Task: estimate the PBEsol on HSE06 geometries result for a cobalt interstitial defect in GaN (charge +1, spin 1, about C3v symmetry, nucleus: Ga with 4 N at 1.94 to 1.96 Å, 3.81 Å from the atom with the most spin, mean of 3 alike) (remark: the isotropic part lacks core polarization).
Answer: ⁶⁹Ga isotropic hyperfine coupling -1.12 MHz and Ga-69 dipolar hyperfine constant A_dip (A∥ = A_iso + 2A_dip) -0.42 MHz

Q: What does LC-ωPBE-D3(BJ)/SMD//B3LYP-D4 give for the aqueous cleavage of the Ge-Ge bond of GeH2(GeH3)-GeH3 (a cluster model of germanium) by water (3 further explicit waters, in pure water, direct path with no adduct) (remark: this method missed its lab check; no saddle was found, so a constrained structure stands in for it)?
A: The G_rel of the first TS (Ge-O forming, Ge-Ge breaking) at 25 °C, referenced to the free reactants is 185.7 kJ mol⁻¹.

Task: estimate the harmonic transition-state theory on optB88-vdW//rev-vdW-DF2 result for the breakup of surface-bound SiH2OC(CH3)(CHC(CH3)(O)) into surface-bound acac and SiH2 fragments on the IrSi(011) slab terminated by silicon (bulk cell edges b < a < c) (acac: acetylacetonate) (remark: the same calculation in rev-vdW-DF2 missed its lab check on barriers; the saddle is mainly another motion than the bond's breaking).
Answer: 200 °C forward rate constant, log10(k/s⁻¹) 2.3, 300 °C forward rate constant, log10(k/s⁻¹) 4.5, 400 °C forward rate constant, log10(k/s⁻¹) 6.0 and common logarithm of the rate constant of the back reaction in s⁻¹ per site, at 300 °C and unit coverages 10.5

Task: estimate the harmonic transition-state theory on r²SCAN+rVV10//rev-vdW-DF2 result for the surface step CH2* + O* → CH* + OH* on the (111) face of platinum (remark: the same calculation in rev-vdW-DF2 missed its lab check on barriers).
Answer: log10 of the site-normalized forward rate constant in s⁻¹ at unit coverages, 200 °C -1.3, log10 of the site-normalized forward rate constant in s⁻¹ at unit coverages, 300 °C 1.2, log10 of the site-normalized forward rate constant in s⁻¹ at unit coverages, 400 °C 3.0 and common logarithm of the rate constant of the back reaction in s⁻¹ per site, at 300 °C and unit coverages -4.3

Q: What does rev-vdW-DF2 give for N-terminated ε-TaN(10-11) with an adsorbed layer of CO (1.12 nm² cell) (remark: not checked against measurements)?
A: The integral adsorption energy per adsorbate at 14.3 nm⁻² (negative if bound) is -0.90 eV.

Q: What does r²SCAN+rVV10//rev-vdW-DF2 give for CH3F_ads → CH3_ads + F_ads on aluminum-terminated Al3Ta(110) (remark: the same calculation in rev-vdW-DF2 missed its lab check)?
A: The energy barrier for the surface reaction from the adsorbed initial state is 0.52 eV and the Ea,app (from the gas-phase reactant) is 0.20 eV.

Task: estimate the PBE0-D3(BJ)//ωB97X-D3(BJ) result for the gas-phase dissociative ionization e⁻ + BH2Me → BHMe⁺ + H + 2 e⁻ (remark: not checked against measurements).
Answer: thermochemical reaction threshold ΔE(0 K) 11.32 eV

Q: What does HSE06 on r²SCAN+rVV10 geometries give for ZB AlN containing hafnium dopants on 6.25% of cation sites and compensating cation vacancies at a site fraction of 2.08% (stress-free, one quasi-random Al44Hf3N48 cell) (remark: this method missed its lab check)?
A: The computed electronic band gap (counting any defect levels) is 2.90 eV.

Q: What does transition-state theory on optB88-vdW//r²SCAN+rVV10 give for the reaction C6H6N* + H2O → aniline + OH* at a full inhibitor layer of aniline (bound by aniline + OH* → C6H6N* + H2O; 2.7 per nm²) on amorphous TiO2 with 4.1 OH/nm² (1.46 nm² cell, gas at 10 Pa) (remark: r2SCAN+rVV10 missed its lab check on layers' densities and losses; one patch of a glass that a learned potential made)?
A: The activation energy from the local Arrhenius slope for gaseous product desorption at 250 °C is 0.86 eV and the log10[k_des(product) (s⁻¹)] at 250 °C is 9.8.

Q: What does r²SCAN-D4//ωB97X-D3(BJ) give for gaseous CuCp(thf) (name: (cyclopentadienyl)(tetrahydrofuran)copper) (remark: not checked against measurements)?
A: The IP_vert is 6.69 eV.

Task: estimate the HSE06-D3(BJ)//r²SCAN+rVV10 result for the reaction H* + H* → H2(g) (recombinative desorption) at the two atoms of one dimer (Si-H and Si-H) on Si(001)-(2×1)-H surface (2.36 nm² cell) (remark: r2SCAN+rVV10 missed its lab check on barriers).
Answer: activation energy 2.65 eV and ΔE‡_rev (adsorbed products) 0.53 eV

Task: estimate the PBEsol result for Sr-doped, O-deficient anatase TiO2 (1 Sr_Ti + 1 V_O in 8 f.u.) (lowest arrangement found, stress-free, space group P1, the ideal anatase cell's axes a ≤ b, single domain at 0 K and fixed strain) (remark: the same calculation in r2SCAN+rVV10 missed its lab check; the anatase cell is probably only metastable; the anatase cell is partly reconstructed).
Answer: lowest eigenvalue of ε(0) 16.9, intermediate principal static dielectric constant 21.7 and maximum static dielectric eigenvalue ε_max 31.4

Q: What does r²SCAN+rVV10 give for layered hexagonal GaN alloyed with Ca and Ti (25% and 25% of the cation sublattice, respectively), flat layers imposed (stress-free, one quasi-random Ga24Ca12Ti12N48 cell) (remark: not checked against measurements)?
A: The a-axis lattice constant is 3.531 Å and the lattice parameter c is 4.579 Å.

Q: What does r²SCAN+rVV10 give for an unsupported (101) slab of rutile SnO2 (space group P42/mnm) containing 6 cation layers (with 1 HCl taken up on each face per 27 Å² cell) (remark: not checked against measurements; sensitive to the arrangement of H)?
A: The magnitude of the vacuum-level step across the film is 0.00 eV and the change in ionization potential relative to the bare film (from the bulk VBM, averaged over both surfaces) is 0.48 eV.

Task: estimate the harmonic transition-state theory on rev-vdW-DF2 result for the reaction Ti(NH2)CpCl* → TiCpCl* + NH2* on N/Ti-terminated TiN(100) (remark: this method missed its lab check on barriers).
Answer: 200 °C forward rate constant, log10(k/s⁻¹) -0.6, 300 °C forward rate constant, log10(k/s⁻¹) 1.8, 400 °C forward rate constant, log10(k/s⁻¹) 3.4 and common logarithm of the rate constant of the back reaction in s⁻¹ per site, at 300 °C and unit coverages 10.9

Task: estimate the r²SCAN result for an O atom (bonded to 2 In and 2 Zn; 2.45 Å from the defect) at an O vacancy holding two H (charge +2; as one H on metal and a hydroxyl; the missing O was bonded to 2 In and 1 Zn; nearest metals In at 2.1 Å, Zn at 2.1 Å, In at 2.2 Å, Ga at 2.9 Å and Zn at 3.4 Å) in a-InGaZnO4 (cooling rate 3 K/ps) (remark: such values missed their lab check; a learned potential made the glass).
Answer: NQCC C_Q for ¹⁷O -4.10 MHz and EFG tensor asymmetry 0.64

Q: What does r²SCAN+rVV10 give for the etch step (*O)SiF3 + CH3F(g) → *OCH3 + SiF4(g) (CH3F breaking the last Si-O back bond; once the site has reacted with 2 HF) on α-cristobalite SiO2(101) with 4.9 single silanols per nm² (1.63 nm² cell)?
A: The zero-point energy term in the adsorption energy of the pre-reaction complex is 0.04 eV and the ZPVE term in ΔEr (sep. reactants → sep. products) is 0.03 eV.

Q: What does ωB97M-V/SMD//B3LYP-D4 with 12 explicit outer waters give for the reaction [B(OH)3] + H2O ⇌ [B(OH)4]⁻ + H⁺ in aqueous solution (remark: this method missed its lab check; the method's mean absolute error on like measurements is 1.6 log units)?
A: The pK_a at 25 °C is 7.5 and the ΔG°_rxn(25 °C) is 42.6 kJ mol⁻¹.

Q: What does r²SCAN+rVV10//rev-vdW-DF2 give for the elementary step CH3CO* + * → CH3C* + O* on W(110) (remark: not checked against measurements)?
A: The reaction energy relative to isolated adsorbed species, without coadsorbate interactions is -2.01 eV.

Q: What does HSE06 on r²SCAN+rVV10 geometries give for polar o-ZrO2 with 9.38% of the cations replaced by Ti (stress-free, one quasi-random Zr29Ti3O64 cell, uniform polarization reversal through the tetragonal structure)?
A: The computed electronic band gap (at the transition state) is 4.82 eV.

Task: estimate the PBEsol ΔSCF on r²SCAN+rVV10 geometries result for a Cl atom (bonded to Zn, and to Cu of the surface; one of 2 alike) of intact adsorbed ZnCl2 on clean Cu(111) surface (coverage 1.14 per nm²) (remark: its lab check passed, but had no case like this; at best metastable, as a reacted form is lower).
Answer: Cl 2p3/2 binding energy (referenced to the Fermi level, calibrated to one measured line) 198.02 eV

Task: estimate the detailed balance with unit sticking on rev-vdW-DF2 result for BHF2 adsorbed on Mo(111) (remark: this method missed its lab check on binding energies).
Answer: base-10 logarithm of the desorption rate constant in s⁻¹ at 200 °C 4.4, base-10 logarithm of the desorption rate constant in s⁻¹ at 300 °C 6.5 and base-10 logarithm of the desorption rate constant in s⁻¹ at 400 °C 7.9

Q: What does r²SCAN give for Ru (space group P63/mmc) (in biaxial tension in (10-10), equal strains in the plane, free along its normal) (remark: past the first instability in r2SCAN)?
A: The E_strain at 6% biaxial strain is 179.2 meV per atom, the E_strain at 8% biaxial strain is 299.5 meV per atom, the E_strain at 10% biaxial strain is 438.5 meV per atom, the E_strain at 12% biaxial strain is 590.0 meV per atom, the E_strain at 13% biaxial strain is 669.8 meV per atom and the E_strain at 14% biaxial strain is 746.6 meV per atom.

Q: What does ωB97M-V//ωB97X-D3(BJ) give for the gas-phase dissociative electron attachment e⁻ + Al(MeCp)Me2 → AlMe2 + MeCp⁻ (remark: not checked against measurements)?
A: The thermochemical reaction threshold ΔE(0 K) is 1.87 eV.

Task: estimate the r²SCAN result for interstitial germanium in Ge (in its lowest form at each charge).
Answer: relaxation volume of the defect with charge 0 24.5 Å^3, minimum dE_f/dε over defect orientations for biaxial tensile strain in the (001) plane, charge state 0 -170 meV/%, maximum dE_f/dε over defect orientations for biaxial tensile strain in the (001) plane, charge state 0 -129 meV/%, lowest slope of formation energy vs. tensile strain among defect orientations, uniaxial stress along [110], charge 0 -125 meV/% and maximum ∂E_form/∂ε over orientations, uniaxial tension along [110] with lateral relaxation, charge state 0 -42 meV/%

Task: estimate the r²SCAN+rVV10 result for the etch step *NiCl + *Cl → NiCl2(g) (the Ni is an adatom, and takes Cl from the terrace) on NiAl(110), terrace coverage 6.5 Cl/nm² (0.92 nm² cell) (remark: the open-shell product is less sure).
Answer: ΔZPE of reaction with the products at infinite separation -0.03 eV

Task: estimate the r²SCAN + spin-orbit coupling + Boltzmann transport with a constant mean free path result for orthorhombic LuCoGe2 (space group Cmcm, orthorhombic) (r2SCAN structure, axes a < c < b) (remark: the same calculation in r2SCAN missed its lab check; so anisotropic that a polycrystal's value can lie far from the mean).
Answer: normal Hall coefficient at 295 K (low field along a, negative for n-type conduction) 2.71 ×10⁻¹⁰ m³/C, ordinary RH at 295 K (H ∥ b, low-field limit, negative if electron-like) 0.339 ×10⁻¹⁰ m³/C, low-field ordinary Hall coefficient RH at 295 K for B ∥ c 2.04 ×10⁻¹⁰ m³/C and orientation-averaged normal Hall coefficient at 295 K (low field, negative for n-type conduction) 1.69 ×10⁻¹⁰ m³/C

Q: What does r²SCAN give for an isolated [100] wire in vacuum, 1.06 nm in diameter, of tetragonal WSi2 (space group I4/mmm, tetragonal) (21 atoms per repeat, as W7Si14, 300 K, current along the wire) (remark: not checked against measurements; magnetic here, unlike the bulk, perhaps spuriously; functionals differ widely on its moments; its moments gain little, and may vanish with more k-points)?
A: The conductance in the ballistic limit is 4.88 G₀, the ballistic conductance normalised to cross-sectional area is 0.431 ×10¹⁵ S/m², the conductance per unit cross section relative to bulk in the ballistic limit is 3.35, the σ/σ_bulk (same constant τ) is 1.41 and the percentage of ballistic conductance carried by majority-spin electrons is 46 %.

Q: What does CCSD(T)//ωB97X-D3(BJ) give for gaseous MoO2I2 (name: diiododioxomolybdenum) (remark: not checked against measurements)?
A: The IP_vert is 9.87 eV, the adiabatic ionization energy is 9.90 eV and the adiabatic electron affinity is 2.82 eV.

Task: estimate the PBE0-D3(BJ) result for the gas-phase reaction La(Me-amd)3 + H2O → La(OH)(Me-amd)2 + HMe-amd (Me-amd: N,N'-dimethylacetamidinato) (remark: not checked against measurements; the saddle lies below the separated products; the reactants first form a complex; the barrier from the reactants' complex may be much higher).
Answer: ΔH^‡ at 298 K for one step, referenced to isolated reactants -67.5 kJ mol⁻¹ and activation entropy ΔS‡ at 298 K and 1 bar, elementary step, referenced to the isolated reactants -194 J/(mol K)

Q: What does r²SCAN give for a-InGaZnO (In:Ga:Zn = 10:1:1) with one O atom replaced by N (remark: a learned potential made the glass; not checked against measurements, and a related check on crystals missed)?
A: The standard deviation of the (+1/-1) charge transition level over sites is 0.28 eV and the site-to-site spread (1σ) in the (+1/-1) defect level position above Ev is 0.29 eV.

Q: What does scalar-relativistic LDA give for a neutral Hf atom interacting with a neutral Os atom in vacuum (lowest electronic state found, spin-unrestricted) (remark: unlike r2SCAN's)?
A: The net number of unpaired spins at a separation of 0.8 Å is 0.00.